Calculations on a complex of a boron dopant on a silicon site and a germanium dopant on a silicon site (BSi–GeSi) in alpha-quartz SiO2 (space group P3221) (total magnetic moment 1 μB for q = -2 and 0 μB for q = -3, metastable configuration at q = -3) with HISS (remark: one charge is never the lowest (negative U); the pair isn't bound at some charges; an unsure charge correction; this method missed its lab check) yield a transition level ε(-2/-3) measured from the VBM of 7.89 eV and a transition level ε(-2/-3) measured down from the CBM of 1.09 eV.

With DD-RSH-CAM, we obtain for a nickel interstitial (Ni(i)) in YAG (Y3Al5O12) (space group Ia-3d) (remark: a lower state may be missing; less sure for a partly filled d or f shell; the host's gap may be too wide; this method missed its lab check) a transition level ε(+3/+2) measured from the VBM of 1.31 eV, a transition level ε(+3/+2) measured down from the CBM of 6.77 eV, a transition level ε(+2/+1) measured from the VBM of 5.61 eV, a transition level ε(+2/+1) measured down from the CBM of 2.46 eV, a transition level ε(+1/0) measured from the VBM of 6.87 eV and a transition level ε(+1/0) measured down from the CBM of 1.21 eV.

Calculations on a complex of a hafnium dopant on a gallium site and the gallium vacancy (HfGa–VGa) in β-Ga2O3 (Ga sites with 4 O ligands, mean bond length 1.84 Å, and 4 O ligands, mean bond length 1.84 Å, net spin moment 2 μB when the charge is +2 and 1 μB when it is +1) with r²SCAN (remark: the spin is unsure; one charge is never the lowest (negative U); the pair isn't bound at some charges; this method missed its lab check) yield a transition level ε(+2/+1) measured from the VBM of 0.37 eV and a transition level ε(+2/+1) measured down from the CBM of 2.65 eV.

With HSE, we obtain for an iron dopant on an aluminum site (FeAl) in cubic ordered AlSb0.75As0.25 (space group P-43m) (alloy with an ordered atomic arrangement) (remark: spin-orbit coupling matters here, and is left out; less sure for a partly filled d or f shell; this method missed its lab check) a transition level ε(0/-1) measured from the VBM of 0.37 eV and a transition level ε(0/-1) measured down from the CBM of 1.05 eV.

With r²SCAN, we obtain for C on Si's site next to a vacancy of Si in 4H-SiC (space group P63mc) (on the hexagonal site of Si and the quasi-cubic site of Si, net spin 3 μB at charge -1 and 2 μB at charge -2) (remark: the spin is unsure; this method missed its lab check) a transition level ε(-1/-2) measured from the VBM of 2.00 eV and a transition level ε(-1/-2) measured down from the CBM of 0.60 eV.

With DD-RSH-CAM, we obtain for Se on O's site in HfZrO4 (space group P-1) (an ordered alloy, on the 2i site with 1 Hf + 2 Zr + 1 O neighbours at a mean 2.20 Å) a transition level ε(+4/+2) measured from the VBM of 2.38 eV, a transition level ε(+4/+2) measured down from the CBM of 4.14 eV, a transition level ε(+2/0) measured from the VBM of 3.02 eV and a transition level ε(+2/0) measured down from the CBM of 3.50 eV.

Calculations on a mercury dopant on a titanium site (HgTi) in rutile TiO2 (total magnetic moment 0 μB for q = 0 and 1 μB for q = -1, metastable configuration at q = 0) with DD-r2SCAN (remark: one charge is never the lowest (negative U); depends on the cell's size) yield a transition level ε(0/-1) measured from the VBM of 0.81 eV and a transition level ε(0/-1) measured down from the CBM of 2.66 eV.

With DD-RSH-CAM, we obtain for Fe on La's site in hexagonal La2O3 (space group P-3m1) (remark: less sure for a partly filled d or f shell; r2SCAN misplaces the host's 4f levels; the host's gap may be too wide; this method missed its lab check) a transition level ε(-1/-2) measured from the VBM of 5.53 eV, a transition level ε(-1/-2) measured down from the CBM of 0.70 eV, a transition level ε(-2/-3) measured from the VBM of 5.78 eV and a transition level ε(-2/-3) measured down from the CBM of 0.45 eV.

Calculations on interstitial Sb in amorphous Si3N4 (averaged over cells with only the lowest-energy site of each counted) with PBEsol on r2SCAN geometries (remark: not checked against measurements; a learned potential made the glass; the guest binds to a flaw of the glass in some cells; this method may prefer other sites) yield a transition level ε(+1/-1) measured from the VBM of 1.55 eV.

With DD-RSH-CAM, we obtain for an arsenic interstitial (As(i)) in rhombohedral perovskite LaAlO3 (remark: a lower state may be missing; r2SCAN misplaces the host's 4f levels; the host's gap may be too wide; this method missed its lab check) a transition level ε(+3/+1) measured from the VBM of 3.25 eV, a transition level ε(+3/+1) measured down from the CBM of 3.17 eV, a transition level ε(+1/-1) measured from the VBM of 4.66 eV and a transition level ε(+1/-1) measured down from the CBM of 1.76 eV.

Calculations on interstitial Si in MgZnO2 (space group Pmc21) (an ordered alloy) with HSE (remark: a lower state may be missing; may be too deep; a charge may not be stable; the host's gap may be too narrow; a less sure level; this method missed its lab check) yield a transition level ε(+4/+3) measured from the VBM of 2.76 eV, a transition level ε(+4/+3) measured down from the CBM of 1.11 eV, a transition level ε(+3/+2) measured from the VBM of 2.80 eV and a transition level ε(+3/+2) measured down from the CBM of 1.06 eV.

With HSE, we obtain for a rhenium dopant on an aluminum site (ReAl) in alpha-Al2O3 (space group R-3c) (net magnetization 3 μB (q = +1), 2 μB (q = 0)) a transition level ε(+1/0) measured from the VBM of 4.75 eV and a transition level ε(+1/0) measured down from the CBM of 3.37 eV.

Calculations on a nitrogen interstitial (N(i)) in cubic ordered Mg0.75Cd0.25Te (space group P-43m) (alloy with an ordered atomic arrangement) with G₀W₀@r2SCAN + r2SCAN+rVV10 relaxation energies (remark: a lower state may be missing; spin-orbit coupling matters here, and is left out; a charge may not be stable; an unsure finite-size correction; the host's gap may be too narrow; not converged with the cell's size; not checked against measurements) yield a transition level ε(-1/-3) measured from the VBM of 3.07 eV.

Calculations on a complex of a carbon dopant on a silicon site and the nitrogen vacancy (CSi–VN) in β-Si3N4 (space group P63/m) (on N bonded to 3 Si at 1.74 Å on average, magnetization 1 μB per cell at charge -2 and 0 μB per cell at charge -3, not the lowest-energy form at charge -3) with HISS (remark: the same atoms are lower as another defect; this method missed its lab check) yield a transition level ε(-2/-3) measured from the VBM of 6.37 eV and a transition level ε(-2/-3) measured down from the CBM of 0.26 eV.

With r²SCAN, we obtain for a bismuth dopant on a silicon site (BiSi) in orthorhombic Si2N2O (space group Cmc21) (total magnetic moment 1 μB for q = -2 and 0 μB for q = -3, metastable configuration at q = -2) (remark: it has rearranged away from the named sites; one charge is never the lowest (negative U); the same atoms are lower as another defect; this method missed its lab check) a transition level ε(-2/-3) measured from the VBM of 4.66 eV and a transition level ε(-2/-3) measured down from the CBM of 0.96 eV.

Calculations on a phosphorus dopant on a nitrogen site (PN) in AlN (net magnetization 1 μB (q = +3), 0 μB (q = +2)) with HISS (remark: the same atoms are lower as another defect; this method missed its lab check) yield a transition level ε(+3/+2) measured from the VBM of 0.66 eV and a transition level ε(+3/+2) measured down from the CBM of 5.95 eV.

With r2SCAN with HSE06 band edges + a polaron self-interaction correction, we obtain for a bismuth dopant on a phosphorus site (BiP) in zinc-blende AlP (space group F-43m) (remark: spin-orbit coupling matters here, and is left out) a transition level ε(+1/0) measured from the VBM of 0.44 eV and a transition level ε(+1/0) measured down from the CBM of 1.84 eV.

Calculations on a strontium dopant on a gallium site (SrGa) in GaSb with HSE (remark: an unsure finite-size correction; spin-orbit coupling matters here, and is left out; a charge may not be stable; not checked against measurements) yield a transition level ε(0/-1) measured from the VBM of 0.13 eV and a transition level ε(0/-1) measured down from the CBM of 0.75 eV.

Calculations on a palladium dopant on a zinc site (PdZn) in tetragonal ordered Mg0.5Zn0.5Se (space group P-4m2) (alloy with an ordered atomic arrangement) with DD-RSH-CAM (remark: less sure for a partly filled d or f shell) yield a transition level ε(+1/0) measured from the VBM of 0.62 eV, a transition level ε(+1/0) measured down from the CBM of 3.13 eV, a transition level ε(0/-1) measured from the VBM of 1.91 eV and a transition level ε(0/-1) measured down from the CBM of 1.84 eV.

With HSE, we obtain for a platinum interstitial (Pt(i)) in rhombohedral Pb2ZrTiO6 (space group R3m) (remark: a lower state may be missing; spin-orbit coupling matters here, and is left out; less sure for a partly filled d or f shell; a charge may not be stable; the host's gap is unsure; this method missed its lab check) a transition level ε(+4/+3) measured from the VBM of 1.11 eV, a transition level ε(+4/+3) measured down from the CBM of 2.81 eV, a transition level ε(+3/+2) measured from the VBM of 1.14 eV and a transition level ε(+3/+2) measured down from the CBM of 2.78 eV.

With r2SCAN with HSE06 band edges + a polaron self-interaction correction, we obtain for P on Se's site in Zn4SeS3 (space group P-43m) (an ordered alloy) (remark: may be too deep; the host's gap may be too narrow; this method missed its lab check) a transition level ε(0/-1) measured from the VBM of 0.82 eV and a transition level ε(0/-1) measured down from the CBM of 2.22 eV.

Calculations on an iridium dopant on a germanium site (IrGe) in triclinic ordered GeSe0.75S0.25 (space group P-1) (chemically ordered alloy, 2i lattice site, coordination shell of 1 S and 2 Se with mean radius 2.53 Å) with HSE (remark: spin-orbit coupling matters here, and is left out; less sure for a partly filled d or f shell; a charge may not be stable) yield a transition level ε(+1/0) measured from the VBM of 0.68 eV, a transition level ε(+1/0) measured down from the CBM of 0.78 eV, a transition level ε(0/-1) measured from the VBM of 0.79 eV, a transition level ε(0/-1) measured down from the CBM of 0.68 eV, a transition level ε(-1/-2) measured from the VBM of 1.17 eV and a transition level ε(-1/-2) measured down from the CBM of 0.30 eV.

With r²SCAN, we obtain for a complex of a lanthanum dopant on a hafnium site and a silicon-on-hafnium antisite defect (LaHf–SiHf) in hafnon (HfSiO4) (lowest-energy configuration for each charge state) (remark: not checked against measurements) a transition level ε(-1/-2) measured from the VBM of 4.57 eV, a d(ET − EV)/dp, -1/-2 level of 76 meV/GPa and a pressure coefficient of the depth of the (-1/-2) charge transition level below the conduction band edge of -51 meV/GPa.

With dielectric-dependent range-separated hybrid r2SCAN, we obtain for silicon atom replacing gallium in a free-standing GaTe monolayer (remark: such values missed their lab check) a transition level ε(+1/0) measured from the VBM of 1.95 eV, a transition level ε(+1/0) measured down from the CBM of 0.89 eV, a (+1/0) charge transition level relative to the vacuum level of -4.14 eV, a transition level ε(0/-1) measured from the VBM of 2.33 eV, a transition level ε(0/-1) measured down from the CBM of 0.50 eV and a (0/-1) charge transition level relative to the vacuum level of -3.75 eV.

With DD-r2SCAN, we obtain for a platinum dopant on an indium site (PtIn) in InP (lowest-energy configuration for each charge state) (remark: the spin is unsure) a transition level ε(+1/0) measured from the VBM of 0.32 eV, a d(ET − EV)/dp, +1/0 level of -3 meV/GPa and a pressure coefficient of the depth of the (+1/0) charge transition level below the conduction band edge of 90 meV/GPa.

With HISS, we obtain for substitutional silver (AgC) in diamond (C) (net magnetization 2 μB (q = -1), 1 μB (q = -2)) (remark: the spin is unsure; this method missed its lab check) a transition level ε(-1/-2) measured from the VBM of 4.82 eV and a transition level ε(-1/-2) measured down from the CBM of 1.20 eV.

Calculations on interstitial F in GaAl3P4 (space group P-43m) (an ordered alloy) with HSE (remark: a lower state may be missing; this method missed its lab check) yield a transition level ε(+1/-1) measured from the VBM of 0.52 eV and a transition level ε(+1/-1) measured down from the CBM of 1.79 eV.

With HSE, we obtain for Ni on Ga's site in zinc-blende GaP (space group F-43m) (net spin 3 μB at charge 0 and 2 μB at charge -1) a transition level ε(0/-1) measured from the VBM of 0.34 eV and a transition level ε(0/-1) measured down from the CBM of 1.92 eV. Experiment gives GaP (F-43m) a defect level above the valence band of 500 meV (for Ni, deep acceptor, Ni3+ (d7)) and a defect level below the conduction band of 0.82 eV (for Ni, acceptor, one of two levels).